First-principles data

Compound & System & Theory & Remark & Result \\
\hline
Al at the Cu(111)/bilayer graphene coincidence interface & substituting on the most open Cu site, one solute atom per 0.66 nm², matched at 12:13 surface cells, rotated by 16.1°, graphene strained by -1.5% and -1.5% & r2SCAN+rVV10 & not checked against measurements; an idealized interface, with no sites tried inside the graphene & energy of the segregated solute minus that of the solute on a substitutional site in bulk Cu -0.08 eV \\
interfacial Au in the Cu(111)/N-TiN(111) coincidence interface (N-terminated TiN) & substituting on the most compressed Cu site, one solute atom per 0.66 nm², matched at 4:3 surface cells, rotated by 30°, TiN strained by -2.4% and -2.4% & r2SCAN & not checked against measurements; an idealized interface, with no sites tried inside the TiN & energy of the segregated solute minus that of the solute on a substitutional site in bulk Cu 0.60 eV \\
Zr solute atom at the [1-10]-axis Σ11 symmetric tilt CSL boundary on the (113) plane of fcc Cu & one solute atom per 0.85 nm² & r2SCAN & this method missed its lab check & ΔE_seg for the most stable segregation site, bulk Cu substitutional reference (negative = attractive) -0.45 eV \\
F at the Cu(111)/α-quartz SiO2(0001) coincidence interface with O-terminated SiO2 & one solute atom per 0.66 nm², matched at 4:1 surface cells, rotated by 0°, SiO2 strained by 2.8% and 2.8% & RPBE & not checked against measurements; an idealized interface, with no sites tried inside the SiO2 & ΔE_seg for the most stable segregation site, bulk Cu substitutional reference (negative = attractive) -1.70 eV \\
P at the coincidence heterointerface of Cu(111) on Si-terminated 3C-SiC(111) & one solute atom per 0.72 nm², matched at 13:9 surface cells, rotated by 13.9°, SiC strained by -1.4% and -1.4% & r2SCAN & not checked against measurements; an idealized interface, with no sites tried inside the SiC & ΔE_seg for the most stable segregation site, bulk Cu substitutional reference (negative = attractive) -0.94 eV \\
Sb segregant at the coincidence interface between Cu(111) and β-Si3N4(0001) & substituting on the most open Cu site, one solute atom per 0.50 nm², matched at 9:1 surface cells, rotated by 0°, Si3N4 strained by -0.3% and -0.3% & r2SCAN & not checked against measurements; an idealized interface, with no sites tried inside the Si3N4 & energy of the segregated solute minus that of the solute on a substitutional site in bulk Cu -0.62 eV \\
Co at the coincidence interface of Cu(111) with N-terminated WC-type TaN(0001) & substituting for Cu 2.9 Å from the interface plane, one solute atom per 0.66 nm², matched at 4:3 surface cells, rotated by 30°, TaN strained by -0.6% and -0.6% & r2SCAN & not checked against measurements; an idealized interface, with no sites tried inside the TaN & energy of the segregated solute minus that of the solute on a substitutional site in bulk Cu 0.01 eV \\
Ag at the coincidence-type interphase boundary between (111)-oriented Cu and (0001)-oriented, Ta-terminated trigonal Ta2N & substituting on the most compressed Cu site, one solute atom per 0.72 nm², matched at 13:9 surface cells, rotated by 13.9°, Ta2N strained by -1.2% and -1.2% & r2SCAN & not checked against measurements; an idealized interface, with no sites tried inside the Ta2N & energy of the segregated solute minus that of the solute on a substitutional site in bulk Cu 0.54 eV \\
S at the Cu(111)/h-BN interface (coherent, 2 BN layers) & most stable interstitial site, one solute atom per 0.66 nm², matched at 1:1 surface cells, rotated by 0°, BN strained by 0.7% and 0.7% & r2SCAN+rVV10 & not checked against measurements; an idealized interface, with no sites tried inside the BN & energy of the segregated solute minus that of the solute on a substitutional site in bulk Cu -0.49 eV \\
Ti at the coincidence interface of Cu(111) with N-terminated wurtzite AlN(000-1) & substituting for Cu 0.5 Å from the interface plane, one solute atom per 0.72 nm², matched at 13:9 surface cells, rotated by 13.9°, AlN strained by -2.2% and -2.2% & r2SCAN & not checked against measurements; an idealized interface, with no sites tried inside the AlN & energy of the segregated solute minus that of the solute on a substitutional site in bulk Cu -1.75 eV \\